La3Mg2TaO9 in P21/c / r2SCAN meta-GGA / V/N 12.7 Å^3/atom